Calculated properties

r²SCAN predicts that TaTiN2 (P4/mmm, no. 123) has a mean Bader basin volume (Ti) of 8.1 Å³, a mean Bader basin volume (Ta) of 10.6 Å³ and a mean Bader basin volume (N) of 10.9 Å³.
r2SCAN+U predicts that FeMg2AsO6 (R3, no. 146) has a mean Bader basin volume (Mg) of 4.6 Å³, a mean Bader basin volume (Fe) of 7.8 Å³, a mean Bader basin volume (As) of 6.0 Å³ and a mean Bader basin volume (O) of 12.5 Å³.